Simulation summary

According to ωB97M(2)//PBE0-D3(BJ), the gas-phase reaction GeH2(NCMe) → GeH2 + MeCN (NCMe: acetonitrile) (remark: not checked against measurements) has a BDE at 298 K of 65.2 kJ mol⁻¹.
At the ωB97M(2)//PBE0-D3(BJ) level, the gas-phase reaction SiF3(dmae) → SiF3 + dmae (dmae: 2-dimethylaminoethoxo) (remark: not checked against measurements) shows a BDE at 298 K of 547.4 kJ mol⁻¹.
According to CCSD(T)//PBE0-D3(BJ), the gas-phase reaction GeI2 → GeI + I (remark: spin-orbit coupling is treated only roughly) has a BDE at 298 K of 251.8 kJ mol⁻¹.
At the ωB97M-V//PBE0-D3(BJ) level, the gas-phase reaction TeMe(SiH3) → TeMe + SiH3 (remark: spin-orbit coupling is treated only roughly) shows a BDE at 298 K of 252.8 kJ mol⁻¹, a Gibbs free energy change of the reaction at 298 K and 1 bar of 211 kJ mol⁻¹, a Gibbs free energy change of the reaction at 500 K and 1 bar of 181 kJ mol⁻¹ and a Gibbs free energy change of the reaction at 700 K and 1 bar of 151 kJ mol⁻¹.
At the CCSD(T)//PBE0-D3(BJ) level, the gas-phase reaction CoCp(CO)(CNMe) → CoCp(CO) + CNMe (CNMe: methyl isocyanide) (remark: a large T1 diagnostic) shows a BDE at 298 K of 180.7 kJ mol⁻¹.
At the PBE0-D3(BJ) level, the gas-phase reaction Cr(CO)6 → Cr(CO)5 + CO (remark: this method missed its lab check) shows a BDE at 298 K of 184.5 kJ mol⁻¹ and a reaction entropy ΔS_r (298 K, 1 bar) of 173 J/(mol K).
At the ωB97M(2)//PBE0-D3(BJ) level, the gas-phase reaction Be(NMe2)2 → Be(NMe2) + NMe2 (remark: not checked against measurements) shows a BDE at 298 K of 423.4 kJ mol⁻¹.
At the r2SCAN-D4//PBE0-D3(BJ) level, the gas-phase reaction SnCl3(OiPr) → SnCl3 + OiPr (remark: not checked against measurements) shows a BDE at 298 K of 285.2 kJ mol⁻¹.
According to CCSD(T)//PBE0-D3(BJ), the gas-phase reaction ReI → Re + I (remark: a ground state's spin is unsure) has a BDE at 298 K of 186.4 kJ mol⁻¹.
At the CCSD(T)//PBE0-D3(BJ) level, the gas-phase reaction Si(CH2tBu)F3 → SiF3 + CH2tBu shows a BDE at 298 K of 412.5 kJ mol⁻¹.
At the ωB97M-V//PBE0-D3(BJ) level, the gas-phase reaction RhI → Rh + I (remark: not checked against measurements; unsure, as CCSD(T) disagrees; spin-orbit coupling is treated only roughly; spin-contaminated; a ground state's spin is unsure) shows a BDE at 298 K of 260.2 kJ mol⁻¹, a Gibbs free energy change of the reaction at 298 K and 1 bar of 232 kJ mol⁻¹, a Gibbs free energy change of the reaction at 500 K and 1 bar of 214 kJ mol⁻¹ and a Gibbs free energy change of the reaction at 700 K and 1 bar of 195 kJ mol⁻¹.
At the CCSD(T)//PBE0-D3(BJ) level, the gas-phase reaction SiCl3I → SiCl2I + Cl shows a BDE at 298 K of 438.4 kJ mol⁻¹.
According to PBE0-D3(BJ), the gas-phase reaction LaCl3(py) → LaCl3 + pyridine (py: pyridine) (remark: not checked against measurements) has a BDE at 298 K of 128.6 kJ mol⁻¹ and a reaction entropy ΔS_r (298 K, 1 bar) of 153 J/(mol K).
At the ωB97M-V//PBE0-D3(BJ) level, the gas-phase reaction SnMe(NH2)3 → SnMe(NH2)2 + NH2 (remark: not checked against measurements) shows a BDE at 298 K of 312.2 kJ mol⁻¹, a Gibbs free energy change of the reaction at 298 K and 1 bar of 262 kJ mol⁻¹, a Gibbs free energy change of the reaction at 500 K and 1 bar of 228 kJ mol⁻¹ and a Gibbs free energy change of the reaction at 700 K and 1 bar of 195 kJ mol⁻¹.
According to r2SCAN-D4//PBE0-D3(BJ), the gas-phase reaction MoCl5(NMe2) → MoCl5 + NMe2 (remark: not checked against measurements; the program warned about an electronic state) has a BDE at 298 K of 150.9 kJ mol⁻¹.
At the r2SCAN-D4//PBE0-D3(BJ) level, the gas-phase reaction GaF2(OH) → GaF2 + OH (remark: not checked against measurements) shows a BDE at 298 K of 398.4 kJ mol⁻¹.
At the ωB97M(2)//PBE0-D3(BJ) level, the gas-phase reaction TaCl4(SH) → TaCl4 + SH (remark: not checked against measurements) shows a BDE at 298 K of 281.7 kJ mol⁻¹.
According to ωB97M(2)//PBE0-D3(BJ), the gas-phase reaction Si(NMe2)3(OSiH3) → Si(NMe2)2(OSiH3) + NMe2 (remark: not checked against measurements) has a BDE at 298 K of 426.4 kJ mol⁻¹.
According to PBE0-D3(BJ), the gas-phase reaction AsPh3 → AsPh2 + Ph (remark: not checked against measurements) has a BDE at 298 K of 299.4 kJ mol⁻¹ and a reaction entropy ΔS_r (298 K, 1 bar) of 201 J/(mol K).
According to PBE0-D3(BJ), the gas-phase reaction Sr(acnac)2 → Sr(acnac) + acnac (acnac: 4-methylamino-3-penten-2-onato) (remark: not checked against measurements) has a BDE at 298 K of 423.3 kJ mol⁻¹ and a reaction entropy ΔS_r (298 K, 1 bar) of 197 J/(mol K).
According to r2SCAN-D4//PBE0-D3(BJ), the gas-phase reaction TiCl2(NMe2)2 → TiCl2(NMe2) + NMe2 (remark: not checked against measurements) has a BDE at 298 K of 311.8 kJ mol⁻¹.
At the CCSD(T)//PBE0-D3(BJ) level, the gas-phase reaction TaI3 → TaI2 + I (remark: a ground state's spin is unsure) shows a BDE at 298 K of 317.7 kJ mol⁻¹.
According to r2SCAN-D4//PBE0-D3(BJ), the gas-phase reaction GeMe3Br → GeMe3 + Br has a BDE at 298 K of 372.2 kJ mol⁻¹.
At the r2SCAN-D4//PBE0-D3(BJ) level, the gas-phase reaction BH2(nPr) → BH2 + nPr (remark: not checked against measurements) shows a BDE at 298 K of 399.6 kJ mol⁻¹.